Simulation summary

formula, case, method, result
hydroxylated α-cristobalite SiO2(101) with 4.9 single silanols per nm², "reaction O-Si(nPr)(OMe)2* + H2O → O-Si(nPr)(OH)(OMe)* + MeOH (co-reactant's ligand exchange; following O-H* + Si(nPr)(OMe)3 → O-Si(nPr)(OMe)2* + MeOH; the grafted Si is bonded to one O of the surface), periodic surface cell, 1.63 nm²", r2SCAN+rVV10, length of the new Si-O bond in the product 1.64 Å; length of the new H-O bond in the product 0.97 Å
"Si(100)-(2×1), with one H on each dimer atom", "etch step (*Si)2(*SiH)Si(OH) + H2O(g) → (*Si)(*SiH)Si(OH)2 + *SiH (H2O breaking the Si-Si back bond), 1.18 nm² cell", r2SCAN+rVV10, length of the new Si-O bond in the product 1.66 Å; length of the new Si-H bond in the product 1.49 Å
"(0001)-oriented α-Al2O3 with a hydroxylated surface, 15.3 bridge-bonded OH per nm²", "reaction O-H* + SiPh(OMe)3 → O-SiPh(OMe)2* + MeOH (first ligand exchange), periodic surface cell, 1.37 nm²", r2SCAN+rVV10, length of the new Si-O bond in the product 1.61 Å